PET-OMat-S (machine-learned potential) gives Sc2ZrSe4 [Cmmm] an E_f of -1.59 eV/atom.
HISS predicts that WS3 [Imma] has a calculated band gap Eg of 0.00 eV.